Formula  Space group  Theory  Remark  Result
1L SnSe contacted by Bi(0001)  -  r2SCAN+rVV10  -  unrelaxed work of separation 0.384 J/m²; spacing 3.16 Å; work function of the contact 4.06 eV; change of vacuum level on adding the sheet 0.0696 eV
cubic BP(110) with a fcc Ni(111) overlayer, fit 3  -  r2SCAN+rVV10 with HSE06 band edges  this method failed a lab check: a barrier's change between two metals on one substrate  electron barrier 1.30 eV; hole barrier 0.654 eV
cubic SrMg(111)/hexagonal PbI2(0001) [4H polytype]  -  r2SCAN+rVV10  this method failed a lab check: work of separation  work of separation 1.20 J/m²
tetragonal Pd6As  P4/mmm  r2SCAN, at 300 K with vibrations  -  volume at 300 K with vibrations by r2SCAN 15.80 Å³ per atom
P4/mbm Ta3B2(110) on P42/nmc HfO2(100)  -  r2SCAN+rVV10  -  shortest distance across 1.98 Å; interface dipole 2.12 eV
pyrite-type RuSe2(100)/tetragonal AlInP2(100) [zincblende (110)] heterointerface  -  r2SCAN+rVV10 with HSE06 band edges  -  valence offset (film less substrate) -0.215 eV; conduction offset (film less substrate) -1.18 eV
Ca6N3ClF2  P-3m1  GW (G0W0 from r2SCAN)  -  computed band gap 3.65 eV
ZrSeS on PtSeTe  -  r2SCAN+rVV10 with HSE06 band edges  unreliable, as it has next to no gap  electron barrier from the lower sheet into the upper -0.965 eV